DFT results

low-density non-crystalline InGaZnO4 (mass density 5.53 g/cm³), Ga atom (bonded to 4 O; 3.78 Å from the defect) at an O vacancy holding two H (charge +2; as one H on metal and a hydroxyl; the missing O was bonded to 2 In and 1 Zn; nearest metals In at 2.1 Å, In at 2.1 Å, Zn at 2.6 Å, Zn at 3.6 Å and Zn at 3.6 Å); LAK on r2SCAN geometries (remark: such values missed their lab check; a learned potential made the glass); quadrupole coupling C_Q of ⁷¹Ga: 19.9 MHz
the gas-phase dissociative electron attachment e⁻ + SiCpCl2 → SiCl2⁻ + Cp; ωB97M-V//ωB97X-D3(BJ) (remark: not checked against measurements); thermochemical threshold energy at 0 K: 0.03 eV
the reaction SiN(CH3)2* → N(CH3)2* + Si* on Si-terminated ZrSi2(021) (axes c < a < b); r2SCAN+rVV10//rev-vdW-DF2 (remark: not checked against measurements); reaction energy (each species adsorbed separately): -0.39 eV
gaseous Mo(CO)3(PMe3), name: tricarbonyl(trimethylphosphine)molybdenum; ωB97M-V without VV10//ωB97X-D3(BJ) (remark: not checked against measurements); mean static electronic polarizability: 23.4 Å³
amorphous Si3N4 with areal densities of 4.3 × 10¹⁴ NH2/cm² and 4.3 × 10¹⁴ NH/cm², N atom (bonded to 2 C and Ti, and to Si of the surface) of intact adsorbed Ti(NMe2)4, coverage 0.86 per nm²; r2SCAN ΔSCF on r2SCAN+rVV10 geometries (remark: not checked against measurements; one small patch, and a learned potential made the glass; the surface is metastable, as it has a lower form; partly dissociated, with a bond stretched by over 18%; a bond of the surface opens); core-level N 1s binding-energy shift (relative to N bonded to 2 C and Ti in gaseous Ti(NMe2)4): 0.58 eV; initial-state part of the N 1s shift (relative to N bonded to 2 C and Ti in gaseous Ti(NMe2)4): 1.41 eV; final-state (screening) part of the N 1s shift (relative to N bonded to 2 C and Ti in gaseous Ti(NMe2)4): -0.83 eV
Al [Fm-3m, #225], (111) cleavage through a layer of substitutional Ge on Al sites, 3.63 Ge per nm² or 1 per 4 primitive cells of the plane, neutral cell, cut between atomic planes 2.30 Å apart, with Ge on the relaxed surface after cleaving; r2SCAN; Bader charge of Ge: -1.12 e; shortest Ge-Al distance: 2.82 Å; height of Ge above the outermost host atom: 0.05 Å
baddeleyite (ZrO2), carbon at the zirconium position (CZr), neutral, C relaxed off the site, like an interstitial beside a vacancy, averaged over directions; HSE06 (partly with r2SCAN force constants) + T-matrix and Boltzmann transport (remark: the same calculation in r2SCAN missed its lab check; the host's anharmonic force constants fit less well than usual); lattice thermal conductivity at 300 K (1e17 defects/cm³): 11.1 W/(m K); lattice thermal conductivity at 300 K (1e18 defects/cm³): 11.0 W/(m K); lattice thermal conductivity at 300 K (1e19 defects/cm³): 10.7 W/(m K); lattice thermal conductivity at 300 K (1e20 defects/cm³): 8.42 W/(m K); lattice thermal conductivity at 300 K (1e21 defects/cm³): 4.21 W/(m K)
SiH3Cl* → SiH3* + Cl* on the Ni/Si-terminated NiSi(010) surface (lattice parameters b < a < c); harmonic transition-state theory on RPBE//rev-vdW-DF2; log10 of the forward rate constant in s⁻¹ (200 °C): 8.8; log10 of the forward rate constant in s⁻¹ (300 °C): 9.4; log10 of the forward rate constant in s⁻¹ (400 °C): 9.9; log10 of the reaction probability per collision from the gas (300 °C): -5.5
TiSi2(001) (Strukturbericht C54, clean surface), C atom (in C12H29N3Ta; bonded to N and 3 C) of reacted Ta(NtBu)(NEt2)3 (split into C12H29N3Ta (on Si and Ti) and C4H10N (on Si and Ti)), coverage 0.64 per nm²; PBEsol ΔSCF on r2SCAN+rVV10 geometries (remark: its lab check passed, but had no case like this; the thin slab distorts; the surface is metastable, as it has a lower form; other products may be lower); core-level C 1s binding energy (from the Fermi level, calibrated to one measured line): 286.36 eV
diamond cubic Si [Fd-3m], interstitial Co, in its lowest form at each charge; DD-r2SCAN (remark: the spin is unsure); relaxation volume (charge 0): 5.7 Å³; slope of the formation energy with tensile biaxial strain in the (001) plane (charge 0): -44 meV/%; slope of the formation energy with tensile strain under uniaxial stress along [110] (charge 0): -21 meV/%
gaseous AlCl3(thf), name: trichloro(tetrahydrofuran)aluminium; ωB97X-D3(BJ); shortest Al-Cl distance (center to ligand): 2.105 Å; longest Al-Cl distance (center to ligand): 2.119 Å; Al-O distance: 1.884 Å; smallest Cl-Al-Cl angle: 115 degrees; largest Cl-Al-Cl angle: 117 degrees; smallest Cl-Al-O angle: 101 degrees
gas-phase dissociative electron attachment e⁻ + NMe → N + CH3⁻; r2SCAN-D4//ωB97X-D3(BJ) (remark: not checked against measurements); thermochemical threshold energy at 0 K: 3.27 eV
aluminum at the coincidence-lattice interface of rhodium (111) with the titanium-terminated (111) face of TiN, one solute atom per 1.00 nm², matched at 16:13 surface cells, rotated by 13.9°, TiN strained by -0.4% and -0.4%; r2SCAN (remark: not checked against measurements; an idealized interface, with no sites tried inside the TiN); segregation energy from a substitutional site in bulk Rh (negative if bound) (most stable site): 0.02 eV
NH3 adsorbed at the bare (110) facet of GaSb, coverage 0.63 per nm², intact; RPBE-D3//r2SCAN+rVV10 (remark: the same calculation in r2SCAN+rVV10 missed its lab check); adsorption energy (negative if bound): -0.95 eV
gaseous CI2, name: diiodomethylene; ωB97X-D3(BJ); Hirshfeld charge on the C atom: -0.14 e; Hirshfeld charge on each I atom: 0.07 e
metal–ferroelectric–metal stack (P4mm PbTiO3 (001) film, RuAl (001) electrodes with Ru termination, short-circuited), 17 cation planes thick, ending in PbO, CsCl-type RuAl strained to fit the film, abrupt single-domain model; r2SCAN+rVV10 (remark: not checked against measurements); lower principal strain of the electrode to fit the film (positive if tensile): -8.0 %; higher principal strain of the electrode to fit the film (positive if tensile): -8.0 %
initial complex formed between AlF3 and H2O2 in the gas phase before protolytic cleavage to Al(OOH)F2 and HF, singlet; ωB97X-D3(BJ); Al-F distance (bond that the reaction breaks): 1.68 Å; Al-F Mayer bond order (bond that the reaction breaks): 0.98; H-O distance (bond that the reaction breaks): 0.99 Å; H-O Mayer bond order (bond that the reaction breaks): 0.92; Al-O distance (bond that the reaction forms): 1.96 Å; Al-O Mayer bond order (bond that the reaction forms): 0.57
gaseous ZnH(NEt2), name: (diethylamido)hydridozinc; ωB97M-V without VV10//ωB97X-D3(BJ) (remark: not checked against measurements); mean static electronic polarizability: 13.0 Å³
clean (0001) surface of ruthenium, surface Ru atom (bonded to 9 Ru, and to Cl of the adsorbate; level with the adsorbate-free surface's top heavy atom; one of 2 alike) beside intact adsorbed HfCl4, coverage 0.99 per nm²; r2SCAN+rVV10; shortest bond length Ru-Ru: 2.61 Å; longest bond length Ru-Ru: 2.74 Å; bond length Ru-Cl (to the adsorbate): 2.46 Å
H2O + Ge(GeH3)(OGeH3)3 → GeH4 + Ge(OH)(OGeH3)3 (in water), undissociated molecules at 1 mol/L in pure water, no explicit solvent; ωB97M-V/SMD//B3LYP-D4 (remark: checked against only a few measurements); Gibbs energy of reaction at 25 °C: -12.8 kJ/mol; electronic energy of reaction: 7.0 kJ/mol
amorphous HfO2 with an unpassivated surface, etch step SOCl2(g) → Cl (on 1 Hf) + SOCl (on 1 Hf and 1 O) (SOCl2 breaking its S-Cl bond), 1.19 nm² cell; transition-state theory on r2SCAN+rVV10 (remark: not checked against measurements; one patch of a glass that a learned potential made); log10 of the rate constant of crossing the barrier in s⁻¹ (from the adsorbed state, 25 °C): 6.6; log10 of the rate constant of crossing the barrier in s⁻¹ (from the adsorbed state, 250 °C): 8.9; log10 of the rate constant of crossing the barrier in s⁻¹ (from the adsorbed state, 600 °C): 10.1
dissociation step *CNH2 → *NH2 + *C on the (100) facet of CoSi terminated by both Co and Si; harmonic transition-state theory on r2SCAN+rVV10//rev-vdW-DF2 (remark: the same calculation in rev-vdW-DF2 missed its lab check on barriers; the surface itself rearranges; the energy of spin polarization is rev-vdW-DF2's; the slab's lower magnetic state isn't used); log10 of the backward rate constant in s⁻¹ (300 °C, per site at unit coverages): 1.2
2H-WS2 [P63/mmc], N on S's site next to a vacancy of S, 2H polytype, at the measured lattice, charge +1, atom: W with 1 N at 1.94 Å and 4 S at 2.37 to 2.38 Å, 1.9 Å from the defect; r2SCAN ΔSCF (remark: such values missed their lab check, which had only other elements); initial-state part of the W 4f shift (relative to the perfect crystal): 0.73 eV
Au [Fm-3m, #225], oxygen displaced off-center from the gold lattice site; r2SCAN (remark: not checked against measurements); formation energy relative to that of O's most stable site: 0.12 eV